Relaxed structures from a DFT study of these cases:
- a 2-atom Co cluster on hydroxylated monoclinic HfO2(-111), with 2.3 terminal OH and 2.3 bridging OH per nm²
- a single Co adatom on hydroxylated monoclinic HfO2(-111), with 2.3 terminal OH and 2.3 bridging OH per nm²
- a 3-atom Co cluster on hydroxylated monoclinic HfO2(-111), with 2.3 terminal OH and 2.3 bridging OH per nm²
- a 4-atom Co cluster on hydroxylated monoclinic HfO2(-111), with 2.3 terminal OH and 2.3 bridging OH per nm²
- a 5-atom Co cluster on hydroxylated monoclinic HfO2(-111), with 2.3 terminal OH and 2.3 bridging OH per nm²
- a 6-atom Co cluster on hydroxylated monoclinic HfO2(-111), with 2.3 terminal OH and 2.3 bridging OH per nm²

They can include metastable forms and reference structures, such as a clean host or a free molecule. Learned potentials proposed many of the starting structures, and made any amorphous part.

A slab (Co5H12Hf36O78, net moment 9 μB), relaxed in r2SCAN+rVV10 with the first 45 atoms held:
131
Lattice="11.8704 0 0 -4.9449 11.0328 0 0 0 29.8" pbc="T T F"
H 5.752 0.768 2.002
H 0.146 4.445 2.002
H 6.412 8.123 2.002
O 6.536 0.736 2.554
O 0.931 4.414 2.554
O 7.197 8.091 2.554
H 7.313 2.318 2.788
H 1.708 5.995 2.788
H -3.897 9.673 2.788
O 7.826 3.063 3.194
O 2.221 6.74 3.194
O -3.384 10.418 3.194
O 10.59 0.437 3.717
O 4.985 4.115 3.717
O -0.62 7.792 3.717
O 4.18 0.523 3.891
O -1.425 4.201 3.891
O 4.84 7.878 3.891
O 1.743 1.993 4.308
Hf 9.5 2.306 4.263
O 8.008 5.67 4.308
Hf 3.895 5.984 4.263
O 2.403 9.348 4.308
Hf -1.71 9.662 4.263
Hf 6.26 0.164 4.484
O 8.253 0.694 4.527
Hf 3.756 2.563 4.467
Hf 0.655 3.842 4.484
O 2.648 4.372 4.527
Hf -1.849 6.241 4.467
Hf 6.92 7.519 4.484
O -2.957 8.05 4.527
Hf 4.416 9.918 4.467
Hf 0.508 0.409 4.787
Hf 6.773 4.087 4.787
Hf 1.168 7.764 4.787
O 5.818 2.115 5.187
O 0.212 5.793 5.187
O 6.478 9.47 5.187
O -0.556 2.245 5.378
O 5.71 5.923 5.378
O 0.105 9.6 5.378
O 8.502 3.201 5.728
O 2.897 6.879 5.728
O -2.708 10.556 5.728
O 3.697 2.772 6.434
O -1.9 6.449 6.434
O 4.357 10.114 6.437
O 6.613 0.15 6.785
O 1.014 3.837 6.792
O 7.269 7.505 6.805
O 0.205 0.296 6.939
O 6.468 3.979 6.945
O 0.861 7.65 6.942
Hf 5.495 1.979 7.289
Hf -0.108 5.655 7.294
Hf 6.139 9.337 7.307
Hf -0.269 2.28 7.542
Hf 0.39 9.634 7.539
O 4.222 0.411 7.602
O -1.379 4.09 7.601
Hf 5.991 5.954 7.597
O 4.888 7.763 7.636
O 9.631 1.681 7.677
Hf 8.512 3.492 7.744
O 4.013 5.36 7.689
O -1.591 9.028 7.682
Hf -2.693 10.853 7.739
Hf 2.911 7.179 7.758
Hf 8.366 0.12 7.992
Hf 2.754 3.798 7.997
Hf -2.855 7.458 7.981
O 1.766 1.794 8.339
O 8.056 5.468 8.342
O 2.411 9.159 8.346
O 7.235 1.959 8.498
O 1.63 5.643 8.536
O -3.976 9.31 8.52
O 4.54 2.987 8.842
O -1.072 6.647 8.853
O 5.211 10.354 8.865
O -0.272 2.572 9.573
O 6.002 6.143 9.633
O 0.357 9.887 9.576
O 8.807 3.518 9.916
O 3.219 7.249 9.918
O -2.399 10.884 9.898
O 8.025 0.003 10.064
O 2.398 3.645 10.091
O -3.2 7.332 10.094
Hf 1.482 1.694 10.485
Hf 7.726 5.314 10.486
Hf 2.09 9.039 10.494
O 5.601 1.359 10.74
Hf -3.635 9.309 10.721
Hf 7.59 1.914 10.818
Hf 4.492 3.166 10.802
Hf 2.01 5.652 10.806
Hf -1.133 6.884 10.805
O 6.251 8.763 10.816
O 0.253 0.118 10.95
O 0.012 5.09 10.861
Hf 5.161 10.623 10.857
Hf -1.257 3.48 11.04
O 6.514 3.739 11.048
O 0.859 7.463 10.952
Hf -0.61 10.816 11.049
Hf 4.952 7.166 11.154
O 4.053 5.128 11.326
O 9.669 1.6 11.417
O -1.6 8.92 11.413
O 3.257 1.635 11.577
O -2.34 5.328 11.569
O 3.842 9.18 11.586
O 0.422 2.679 12.107
O 1.046 10.048 12.109
O 6.864 6.346 12.193
H 7.436 7.108 12.413
H 0.989 3.346 12.54
H 1.577 10.797 12.503
O 7.322 1.252 12.723
O -3.858 8.94 12.802
O 1.864 5.08 12.86
Co 3.489 6.207 13.089
H 8.103 1.167 13.278
Co 4.168 8.443 13.332
H -3.016 8.925 13.271
H 1.104 5.378 13.367
Co 5.626 6.795 13.8
Co 6.367 9.15 13.838
Co 5.034 8.324 15.423

A slab (Co5H12Hf36O78, net moment 9 μB), relaxed in r2SCAN+rVV10 with the first 45 atoms held:
131
Lattice="11.8704 0 0 -4.9449 11.0328 0 0 0 29.8" pbc="T T F"
H 5.752 0.768 2.002
H 0.146 4.445 2.002
H 6.412 8.123 2.002
O 6.536 0.736 2.554
O 0.931 4.414 2.554
O 7.197 8.091 2.554
H 7.313 2.318 2.788
H 1.708 5.995 2.788
H -3.897 9.673 2.788
O 7.826 3.063 3.194
O 2.221 6.74 3.194
O -3.384 10.418 3.194
O 10.59 0.437 3.717
O 4.985 4.115 3.717
O -0.62 7.792 3.717
O 4.18 0.523 3.891
O -1.425 4.201 3.891
O 4.84 7.878 3.891
O 1.743 1.993 4.308
Hf 9.5 2.306 4.263
O 8.008 5.67 4.308
Hf 3.895 5.984 4.263
O 2.403 9.348 4.308
Hf -1.71 9.662 4.263
Hf 6.26 0.164 4.484
O 8.253 0.694 4.527
Hf 3.756 2.563 4.467
Hf 0.655 3.842 4.484
O 2.648 4.372 4.527
Hf -1.849 6.241 4.467
Hf 6.92 7.519 4.484
O -2.957 8.05 4.527
Hf 4.416 9.918 4.467
Hf 0.508 0.409 4.787
Hf 6.773 4.087 4.787
Hf 1.168 7.764 4.787
O 5.818 2.115 5.187
O 0.212 5.793 5.187
O 6.478 9.47 5.187
O -0.556 2.245 5.378
O 5.71 5.923 5.378
O 0.105 9.6 5.378
O 8.502 3.201 5.728
O 2.897 6.879 5.728
O -2.708 10.556 5.728
O 3.711 2.791 6.438
O -1.889 6.482 6.431
O 4.356 10.135 6.43
O 6.627 0.166 6.795
O 1.024 3.832 6.78
O 7.273 7.508 6.809
O 0.208 0.308 6.944
O 0.86 7.651 6.947
O 6.472 3.98 6.95
Hf 5.505 1.98 7.291
Hf -0.109 5.654 7.289
Hf 6.127 9.347 7.322
Hf -0.265 2.292 7.539
O -1.391 4.094 7.536
Hf 0.393 9.652 7.529
O 4.219 0.417 7.552
Hf 5.995 5.965 7.582
O 4.873 7.753 7.601
O 9.64 1.694 7.724
Hf 8.512 3.502 7.74
O 4.019 5.343 7.697
O -1.566 9.032 7.714
Hf -2.693 10.857 7.743
Hf 2.906 7.155 7.752
Hf 8.391 0.121 8.021
Hf 2.754 3.792 7.998
Hf -2.851 7.475 7.983
O 1.778 1.804 8.341
O 8.065 5.485 8.326
O 2.408 9.151 8.333
O 7.229 1.975 8.54
O 1.614 5.612 8.529
O -3.957 9.32 8.508
O 5.16 10.291 8.848
O 4.537 2.932 8.88
O -1.085 6.589 8.874
O -0.197 2.753 9.543
O 6.027 6.204 9.61
O 0.388 10.026 9.569
O 8.83 3.565 9.902
O 3.209 7.167 9.896
O -2.338 10.902 9.902
O 8.021 0.042 10.112
O 2.424 3.679 10.121
O -3.177 7.365 10.106
Hf 2.099 9.046 10.418
Hf 1.503 1.717 10.468
Hf 7.769 5.377 10.453
O 0.242 0.156 10.704
Hf 7.638 1.975 10.821
Hf 4.511 3.204 10.83
Hf 2.056 5.65 10.826
Hf -1.108 6.912 10.817
O 0.873 7.489 10.829
O 6.335 8.72 10.828
Hf -3.611 9.351 10.75
Hf 5.183 10.601 10.935
O 5.666 1.406 11.022
Hf -1.227 3.536 11.034
O 6.537 3.794 11.012
O 0.087 5.122 11.056
Hf 4.974 7.186 11.13
Hf -0.593 10.837 11.085
O 9.703 1.677 11.381
O 4.091 5.161 11.375
O -1.568 8.918 11.433
O 3.881 9.001 11.362
O 3.267 1.65 11.569
O -2.322 5.357 11.552
O 0.352 2.57 12.12
O 1.073 9.947 12.118
O 6.769 6.254 12.219
H 6.458 5.435 12.634
H 0.044 1.85 12.698
H 1.692 10.449 12.678
O -3.786 9.743 12.828
O 7.743 1.806 12.924
O 2.067 5.87 12.924
Co 9.284 0.513 13.178
H 1.218 6.075 13.328
Co 4.226 9.207 13.298
H -3.109 9.344 13.385
H 6.955 1.804 13.473
Co 3.599 6.907 13.533
Co 5.81 7.568 13.605
Co 6.263 10.104 13.566

A slab (Co5H12Hf36O78, net moment 9 μB), relaxed in r2SCAN+rVV10 with the first 45 atoms held:
131
Lattice="11.8704 0 0 -4.9449 11.0328 0 0 0 29.8" pbc="T T F"
H 5.752 0.768 2.002
H 0.146 4.445 2.002
H 6.412 8.123 2.002
O 6.536 0.736 2.554
O 0.931 4.414 2.554
O 7.197 8.091 2.554
H 7.313 2.318 2.788
H 1.708 5.995 2.788
H -3.897 9.673 2.788
O 7.826 3.063 3.194
O 2.221 6.74 3.194
O -3.384 10.418 3.194
O 10.59 0.437 3.717
O 4.985 4.115 3.717
O -0.62 7.792 3.717
O 4.18 0.523 3.891
O -1.425 4.201 3.891
O 4.84 7.878 3.891
O 1.743 1.993 4.308
Hf 9.5 2.306 4.263
O 8.008 5.67 4.308
Hf 3.895 5.984 4.263
O 2.403 9.348 4.308
Hf -1.71 9.662 4.263
Hf 6.26 0.164 4.484
O 8.253 0.694 4.527
Hf 3.756 2.563 4.467
Hf 0.655 3.842 4.484
O 2.648 4.372 4.527
Hf -1.849 6.241 4.467
Hf 6.92 7.519 4.484
O -2.957 8.05 4.527
Hf 4.416 9.918 4.467
Hf 0.508 0.409 4.787
Hf 6.773 4.087 4.787
Hf 1.168 7.764 4.787
O 5.818 2.115 5.187
O 0.212 5.793 5.187
O 6.478 9.47 5.187
O -0.556 2.245 5.378
O 5.71 5.923 5.378
O 0.105 9.6 5.378
O 8.502 3.201 5.728
O 2.897 6.879 5.728
O -2.708 10.556 5.728
O 3.69 2.78 6.432
O -1.884 6.458 6.44
O 4.368 10.148 6.428
O 6.61 0.166 6.784
O 1.026 3.843 6.814
O 7.284 7.51 6.793
O 0.196 0.297 6.935
O 6.47 3.988 6.952
O 0.865 7.643 6.955
Hf 5.469 1.992 7.305
Hf -0.095 5.651 7.301
Hf 6.152 9.336 7.291
Hf -0.267 2.289 7.542
O 4.872 7.778 7.544
Hf 0.392 9.643 7.54
O 4.213 0.396 7.575
O -1.38 4.093 7.568
Hf 5.986 5.976 7.587
O 9.632 1.69 7.695
Hf 8.514 3.506 7.741
O 4.022 5.366 7.719
Hf 2.914 7.185 7.746
O -1.578 9.016 7.706
Hf -2.699 10.842 7.748
Hf 8.357 0.13 7.964
Hf 2.784 3.778 8.041
Hf -2.846 7.465 7.985
O 1.735 1.774 8.348
O 8.046 5.481 8.342
O 2.424 9.187 8.313
O 7.236 1.966 8.511
O -3.986 9.304 8.518
O 1.644 5.63 8.591
O 4.496 2.904 8.853
O -1.061 6.586 8.891
O 5.188 10.337 8.85
O -0.279 2.625 9.59
O 6.055 6.386 9.593
O 0.391 9.93 9.575
O 8.853 3.544 9.897
O 3.247 7.326 9.858
O -2.392 10.862 9.898
O 8.023 0.031 10.073
O 2.385 3.596 10.129
O -3.156 7.362 10.087
Hf 1.462 1.668 10.483
Hf 7.738 5.397 10.45
Hf 2.148 9.073 10.46
Hf 7.59 1.985 10.731
O 5.605 1.368 10.833
O 6.518 3.811 10.789
Hf 2.062 5.668 10.788
Hf -1.089 6.901 10.837
O 6.234 8.78 10.833
Hf -3.637 9.285 10.788
Hf 5.146 10.609 10.805
Hf 4.488 3.188 10.918
O 0.901 7.492 10.88
O 0.227 0.103 10.961
O 4.17 5.237 10.966
Hf -1.248 3.491 11.082
O 0.101 5.11 11.124
Hf 4.917 7.223 11.135
Hf -0.609 10.79 11.07
O -1.544 8.916 11.438
O 9.607 1.615 11.452
O -2.34 5.343 11.543
O 3.904 9.141 11.578
O 3.146 1.462 11.694
O 0.395 2.613 12.139
O 1.083 10.003 12.135
O 6.738 6.417 12.179
O 3.064 6.7 12.478
H 7.262 7.235 12.505
H 0.99 3.249 12.588
H 1.571 10.688 12.616
O 7.982 8.628 12.723
O 7.233 1.856 12.838
Co 3.803 4.836 12.943
H 2.654 7.316 13.094
H -3.082 8.566 13.243
Co 3.498 2.615 13.301
H 8.025 1.883 13.385
Co 5.725 2.935 13.497
Co 6.036 5.269 13.628
Co 4.543 4.069 14.98

A slab (Co5H12Hf36O78, net moment 9 μB), relaxed in PBEsol with the first 45 atoms held:
131
Lattice="11.8704 0 0 -4.9449 11.0328 0 0 0 29.8" pbc="T T F"
H 5.752 0.768 2.002
H 0.146 4.445 2.002
H 6.412 8.123 2.002
O 6.536 0.736 2.554
O 0.931 4.414 2.554
O 7.197 8.091 2.554
H 7.313 2.318 2.788
H 1.708 5.995 2.788
H -3.897 9.673 2.788
O 7.826 3.063 3.194
O 2.221 6.74 3.194
O -3.384 10.418 3.194
O 10.59 0.437 3.717
O 4.985 4.115 3.717
O -0.62 7.792 3.717
O 4.18 0.523 3.891
O -1.425 4.201 3.891
O 4.84 7.878 3.891
O 1.743 1.993 4.308
Hf 9.5 2.306 4.263
O 8.008 5.67 4.308
Hf 3.895 5.984 4.263
O 2.403 9.348 4.308
Hf -1.71 9.662 4.263
Hf 6.26 0.164 4.484
O 8.253 0.694 4.527
Hf 3.756 2.563 4.467
Hf 0.655 3.842 4.484
O 2.648 4.372 4.527
Hf -1.849 6.241 4.467
Hf 6.92 7.519 4.484
O -2.957 8.05 4.527
Hf 4.416 9.918 4.467
Hf 0.508 0.409 4.787
Hf 6.773 4.087 4.787
Hf 1.168 7.764 4.787
O 5.818 2.115 5.187
O 0.212 5.793 5.187
O 6.478 9.47 5.187
O -0.556 2.245 5.378
O 5.71 5.923 5.378
O 0.105 9.6 5.378
O 8.502 3.201 5.728
O 2.897 6.879 5.728
O -2.708 10.556 5.728
O 3.712 2.797 6.438
O -1.887 6.487 6.432
O 4.355 10.137 6.427
O 6.626 0.17 6.793
O 1.024 3.836 6.78
O 7.274 7.508 6.811
O 0.212 0.31 6.94
O 6.476 3.982 6.947
O 0.862 7.651 6.943
Hf 5.502 1.979 7.284
Hf -0.109 5.65 7.285
Hf 6.128 9.341 7.312
O 4.216 0.417 7.546
Hf -0.26 2.297 7.535
O -1.393 4.094 7.527
Hf 0.396 9.655 7.524
Hf 5.999 5.967 7.581
O 4.871 7.753 7.602
O 9.643 1.7 7.729
Hf 8.509 3.502 7.741
O 4.021 5.347 7.703
O -1.563 9.033 7.722
Hf -2.697 10.856 7.742
Hf 2.9 7.154 7.752
Hf 8.388 0.131 8.017
Hf 2.754 3.8 8.006
Hf -2.848 7.476 7.99
O 1.775 1.807 8.339
O 8.068 5.484 8.332
O 2.401 9.155 8.331
O 7.227 1.977 8.538
O 1.614 5.612 8.53
O -3.954 9.318 8.503
O 5.162 10.299 8.831
O 4.536 2.932 8.876
O -1.083 6.582 8.878
O -0.194 2.772 9.539
O 6.032 6.191 9.605
O 0.386 10.035 9.564
O 8.827 3.563 9.909
O 3.196 7.173 9.893
O -2.34 10.906 9.901
O 8.026 0.052 10.103
O 2.42 3.681 10.126
O -3.173 7.365 10.108
Hf 2.085 9.044 10.415
Hf 1.509 1.722 10.463
Hf 7.769 5.371 10.459
O 0.248 0.159 10.692
Hf -3.61 9.351 10.748
Hf 7.644 1.972 10.826
Hf 4.513 3.2 10.823
Hf 2.068 5.66 10.842
Hf -1.111 6.91 10.821
O 0.866 7.489 10.835
O 6.337 8.72 10.788
Hf 5.196 10.614 10.898
O 5.67 1.408 11.028
Hf -1.219 3.536 11.038
O 6.544 3.79 11.039
O 0.098 5.127 11.105
Hf 4.974 7.184 11.109
Hf -0.594 10.84 11.082
O 4.097 5.157 11.341
O 3.894 9.021 11.308
O 9.709 1.682 11.391
O -1.578 8.926 11.444
O -2.32 5.358 11.548
O 3.272 1.651 11.563
O 0.338 2.54 12.115
O 1.067 9.953 12.109
O 6.747 6.268 12.224
H -0.017 1.783 12.643
H 6.396 5.45 12.636
H 1.714 10.466 12.647
O -3.874 9.691 12.824
O 7.75 1.667 12.918
O 2.144 5.945 12.938
Co 9.322 0.423 13.207
Co 4.177 9.176 13.213
H 1.303 6.199 13.354
H -3.172 9.386 13.424
H 6.952 1.656 13.47
Co 3.66 7.007 13.5
Co 6.17 10.128 13.461
Co 5.763 7.607 13.552

A slab (Co5H12Hf36O78, net moment 9 μB), relaxed in rev-vdW-DF2 with the first 45 atoms held:
131
Lattice="11.8704 0 0 -4.9449 11.0328 0 0 0 29.8" pbc="T T F"
H 5.752 0.768 2.002
H 0.146 4.445 2.002
H 6.412 8.123 2.002
O 6.536 0.736 2.554
O 0.931 4.414 2.554
O 7.197 8.091 2.554
H 7.313 2.318 2.788
H 1.708 5.995 2.788
H -3.897 9.673 2.788
O 7.826 3.063 3.194
O 2.221 6.74 3.194
O -3.384 10.418 3.194
O 10.59 0.437 3.717
O 4.985 4.115 3.717
O -0.62 7.792 3.717
O 4.18 0.523 3.891
O -1.425 4.201 3.891
O 4.84 7.878 3.891
O 1.743 1.993 4.308
Hf 9.5 2.306 4.263
O 8.008 5.67 4.308
Hf 3.895 5.984 4.263
O 2.403 9.348 4.308
Hf -1.71 9.662 4.263
Hf 6.26 0.164 4.484
O 8.253 0.694 4.527
Hf 3.756 2.563 4.467
Hf 0.655 3.842 4.484
O 2.648 4.372 4.527
Hf -1.849 6.241 4.467
Hf 6.92 7.519 4.484
O -2.957 8.05 4.527
Hf 4.416 9.918 4.467
Hf 0.508 0.409 4.787
Hf 6.773 4.087 4.787
Hf 1.168 7.764 4.787
O 5.818 2.115 5.187
O 0.212 5.793 5.187
O 6.478 9.47 5.187
O -0.556 2.245 5.378
O 5.71 5.923 5.378
O 0.105 9.6 5.378
O 8.502 3.201 5.728
O 2.897 6.879 5.728
O -2.708 10.556 5.728
O -1.893 6.481 6.447
O 4.352 10.136 6.444
O 3.706 2.791 6.452
O 6.63 0.166 6.81
O 1.027 3.833 6.796
O 7.276 7.507 6.826
O 0.207 0.303 6.96
O 6.471 3.975 6.966
O 0.858 7.646 6.963
Hf 5.502 1.979 7.306
Hf -0.11 5.653 7.306
Hf 6.127 9.344 7.338
Hf 0.394 9.65 7.55
O 4.214 0.414 7.574
Hf -0.262 2.292 7.562
O -1.396 4.091 7.553
Hf 5.997 5.963 7.61
O 4.869 7.75 7.623
O 9.64 1.687 7.745
O 4.019 5.337 7.717
O -1.568 9.024 7.733
Hf 8.506 3.494 7.76
Hf 2.901 7.147 7.772
Hf -2.7 10.848 7.762
Hf 2.751 3.787 8.034
Hf -2.852 7.465 8.018
Hf 8.387 0.114 8.052
O 1.774 1.798 8.373
O 8.063 5.478 8.36
O 2.405 9.147 8.363
O -3.964 9.311 8.547
O 7.223 1.966 8.577
O 1.61 5.607 8.568
O 4.539 2.927 8.915
O -1.082 6.576 8.918
O 5.162 10.282 8.886
O -0.205 2.751 9.582
O 6.019 6.189 9.649
O 0.374 10.009 9.605
O 8.828 3.558 9.941
O 3.209 7.167 9.937
O -2.342 10.894 9.939
O 8.019 0.028 10.16
O 2.417 3.668 10.169
O -3.181 7.353 10.153
Hf 1.503 1.709 10.514
Hf 7.764 5.364 10.505
Hf 2.091 9.034 10.46
O 0.235 0.147 10.754
Hf -3.618 9.338 10.808
Hf 7.637 1.962 10.876
Hf 4.507 3.187 10.877
Hf 2.061 5.647 10.895
Hf -1.114 6.897 10.876
O 0.868 7.479 10.89
O 6.325 8.705 10.869
Hf 5.178 10.598 10.976
O 5.662 1.388 11.058
Hf -1.229 3.52 11.096
O 6.539 3.779 11.089
O 0.092 5.11 11.136
Hf -0.601 10.821 11.14
Hf 4.972 7.162 11.198
O 9.704 1.663 11.433
O 4.096 5.146 11.409
O 3.869 8.999 11.431
O -1.581 8.906 11.506
O 3.26 1.634 11.639
O -2.33 5.341 11.622
O 0.355 2.552 12.185
O 1.063 9.932 12.178
O 6.767 6.252 12.285
H 6.466 5.438 12.739
H 1.687 10.449 12.733
H 0.05 1.822 12.771
O -3.84 9.713 12.894
O 7.723 1.676 12.981
O 2.124 5.897 13.006
Co 9.319 0.415 13.339
H 1.279 6.094 13.445
Co 4.171 9.158 13.355
H 6.928 1.7 13.538
H -3.144 9.381 13.486
Co 3.654 6.96 13.639
Co 6.185 10.128 13.578
Co 5.763 7.574 13.694

A slab (Co5H12Hf36O78, net moment 7 μB), relaxed in PBEsol with the first 45 atoms held:
131
Lattice="11.8704 0 0 -4.9449 11.0328 0 0 0 29.8" pbc="T T F"
H 5.752 0.768 2.002
H 0.146 4.445 2.002
H 6.412 8.123 2.002
O 6.536 0.736 2.554
O 0.931 4.414 2.554
O 7.197 8.091 2.554
H 7.313 2.318 2.788
H 1.708 5.995 2.788
H -3.897 9.673 2.788
O 7.826 3.063 3.194
O 2.221 6.74 3.194
O -3.384 10.418 3.194
O 10.59 0.437 3.717
O 4.985 4.115 3.717
O -0.62 7.792 3.717
O 4.18 0.523 3.891
O -1.425 4.201 3.891
O 4.84 7.878 3.891
O 1.743 1.993 4.308
Hf 9.5 2.306 4.263
O 8.008 5.67 4.308
Hf 3.895 5.984 4.263
O 2.403 9.348 4.308
Hf -1.71 9.662 4.263
Hf 6.26 0.164 4.484
O 8.253 0.694 4.527
Hf 3.756 2.563 4.467
Hf 0.655 3.842 4.484
O 2.648 4.372 4.527
Hf -1.849 6.241 4.467
Hf 6.92 7.519 4.484
O -2.957 8.05 4.527
Hf 4.416 9.918 4.467
Hf 0.508 0.409 4.787
Hf 6.773 4.087 4.787
Hf 1.168 7.764 4.787
O 5.818 2.115 5.187
O 0.212 5.793 5.187
O 6.478 9.47 5.187
O -0.556 2.245 5.378
O 5.71 5.923 5.378
O 0.105 9.6 5.378
O 8.502 3.201 5.728
O 2.897 6.879 5.728
O -2.708 10.556 5.728
O 3.69 2.783 6.433
O -1.886 6.457 6.438
O 4.373 10.15 6.427
O 6.609 0.17 6.784
O 1.026 3.845 6.817
O 7.284 7.517 6.797
O 0.201 0.296 6.934
O 6.472 3.989 6.951
O 0.867 7.645 6.95
Hf 5.464 1.991 7.304
Hf -0.098 5.647 7.289
Hf 6.155 9.334 7.285
Hf -0.26 2.292 7.543
O 4.871 7.78 7.538
Hf 0.394 9.649 7.54
O 4.207 0.396 7.567
O -1.382 4.091 7.565
Hf 5.985 5.979 7.593
O 9.639 1.691 7.7
Hf 8.511 3.506 7.741
O 4.021 5.371 7.726
Hf 2.913 7.192 7.741
O -1.579 9.021 7.71
Hf -2.703 10.844 7.751
Hf 8.362 0.133 7.961
Hf -2.844 7.47 7.983
Hf 2.791 3.775 8.053
O 8.041 5.487 8.338
O 2.418 9.194 8.306
O 1.731 1.773 8.352
O 7.245 1.961 8.503
O -3.984 9.308 8.533
O 1.64 5.636 8.579
O 5.194 10.33 8.846
O 4.482 2.889 8.853
O -1.066 6.578 8.882
O -0.276 2.626 9.595
O 6.041 6.391 9.601
O 0.38 9.932 9.572
O 3.24 7.34 9.85
O 8.862 3.544 9.893
O -2.391 10.884 9.914
O 8.034 0.024 10.065
O 2.364 3.593 10.139
O -3.155 7.362 10.075
Hf 7.743 5.402 10.444
Hf 1.467 1.674 10.492
Hf 2.143 9.081 10.452
Hf 7.595 1.973 10.709
O 6.525 3.802 10.717
Hf 2.032 5.694 10.724
O 5.608 1.353 10.778
Hf -1.103 6.907 10.825
O 0.877 7.51 10.849
Hf -3.641 9.284 10.782
Hf 5.147 10.589 10.801
Hf 4.529 3.207 10.934
O 4.106 5.247 10.924
O 6.235 8.772 10.86
O 0.226 0.093 10.977
Hf -1.25 3.49 11.082
O 0.095 5.122 11.139
Hf -0.602 10.802 11.08
Hf 4.908 7.197 11.164
O 9.61 1.616 11.446
O -2.339 5.347 11.533
O -1.563 8.919 11.45
O 3.901 9.126 11.581
O 3.133 1.474 11.75
O 0.379 2.607 12.145
O 1.092 10.021 12.127
O 6.735 6.375 12.166
O 2.958 6.689 12.461
H 7.296 7.231 12.527
H 1.588 10.765 12.548
H 0.992 3.219 12.617
O 7.973 8.48 12.696
O 7.264 1.6 12.808
Co 3.722 4.907 12.912
H 2.526 7.314 13.067
Co 3.664 2.601 13.192
H -3.058 8.392 13.179
H 8.107 1.61 13.297
Co 5.94 4.986 13.271
Co 5.876 2.792 13.393
Co 4.523 3.984 14.741

A slab (Co5H12Hf36O78, net moment 9 μB), relaxed in rev-vdW-DF2 with the first 45 atoms held:
131
Lattice="11.8704 0 0 -4.9449 11.0328 0 0 0 29.8" pbc="T T F"
H 5.752 0.768 2.002
H 0.146 4.445 2.002
H 6.412 8.123 2.002
O 6.536 0.736 2.554
O 0.931 4.414 2.554
O 7.197 8.091 2.554
H 7.313 2.318 2.788
H 1.708 5.995 2.788
H -3.897 9.673 2.788
O 7.826 3.063 3.194
O 2.221 6.74 3.194
O -3.384 10.418 3.194
O 10.59 0.437 3.717
O 4.985 4.115 3.717
O -0.62 7.792 3.717
O 4.18 0.523 3.891
O -1.425 4.201 3.891
O 4.84 7.878 3.891
O 1.743 1.993 4.308
Hf 9.5 2.306 4.263
O 8.008 5.67 4.308
Hf 3.895 5.984 4.263
O 2.403 9.348 4.308
Hf -1.71 9.662 4.263
Hf 6.26 0.164 4.484
O 8.253 0.694 4.527
Hf 3.756 2.563 4.467
Hf 0.655 3.842 4.484
O 2.648 4.372 4.527
Hf -1.849 6.241 4.467
Hf 6.92 7.519 4.484
O -2.957 8.05 4.527
Hf 4.416 9.918 4.467
Hf 0.508 0.409 4.787
Hf 6.773 4.087 4.787
Hf 1.168 7.764 4.787
O 5.818 2.115 5.187
O 0.212 5.793 5.187
O 6.478 9.47 5.187
O -0.556 2.245 5.378
O 5.71 5.923 5.378
O 0.105 9.6 5.378
O 8.502 3.201 5.728
O 2.897 6.879 5.728
O -2.708 10.556 5.728
O 4.366 10.147 6.441
O 3.687 2.783 6.451
O -1.89 6.455 6.454
O 6.612 0.171 6.8
O 1.031 3.843 6.834
O 7.287 7.509 6.809
O 0.198 0.295 6.952
O 6.468 3.984 6.97
O 0.863 7.638 6.972
Hf 5.463 1.995 7.33
Hf -0.098 5.65 7.315
Hf 6.156 9.335 7.306
O 4.206 0.396 7.594
Hf -0.261 2.29 7.569
O -1.385 4.09 7.588
Hf 5.987 5.973 7.617
O 4.87 7.776 7.567
Hf 0.393 9.644 7.561
O 9.634 1.685 7.713
O 4.019 5.36 7.743
O -1.578 9.01 7.723
Hf 8.509 3.5 7.76
Hf 2.91 7.181 7.762
Hf -2.706 10.835 7.77
Hf 8.358 0.124 7.991
Hf -2.848 7.459 8.018
Hf 2.789 3.764 8.084
O 2.423 9.184 8.337
O 1.737 1.77 8.386
O 8.04 5.476 8.376
O 7.234 1.961 8.55
O 1.637 5.625 8.629
O -3.99 9.297 8.558
O 4.5 2.899 8.91
O -1.066 6.572 8.927
O 5.198 10.332 8.883
O -0.284 2.618 9.634
O 6.035 6.363 9.639
O 0.384 9.928 9.605
O 8.852 3.537 9.933
O 3.251 7.325 9.89
O -2.39 10.859 9.941
O 8.027 0.016 10.109
O -3.163 7.352 10.133
O 2.38 3.591 10.191
Hf 1.47 1.662 10.54
Hf 7.737 5.386 10.499
Hf 2.146 9.071 10.498
Hf 7.59 1.964 10.777
Hf 2.043 5.673 10.805
O 5.605 1.353 10.858
O 6.526 3.797 10.893
Hf -1.103 6.894 10.886
O 0.884 7.496 10.901
O 6.234 8.76 10.881
Hf -3.638 9.275 10.855
Hf 5.147 10.593 10.851
O 0.227 0.092 11.026
Hf 4.496 3.186 11.014
Hf -1.249 3.479 11.145
O 4.139 5.238 11.051
Hf -0.607 10.781 11.125
O 0.095 5.109 11.19
Hf 4.905 7.207 11.205
O 9.606 1.605 11.51
O -1.553 8.903 11.508
O -2.351 5.331 11.614
O 3.9 9.131 11.645
O 3.152 1.45 11.775
O 0.39 2.597 12.206
O 6.713 6.373 12.24
O 1.089 9.992 12.193
O 2.977 6.718 12.545
H 7.248 7.184 12.605
H 1.591 10.706 12.644
H 1.008 3.203 12.69
O 7.967 8.586 12.795
O 7.249 1.612 12.891
Co 3.672 4.892 13.083
H 2.53 7.358 13.127
Co 3.551 2.64 13.341
H -3.093 8.537 13.329
H 8.075 1.609 13.408
Co 5.915 5.069 13.54
Co 5.826 2.765 13.6
Co 4.55 3.994 14.956
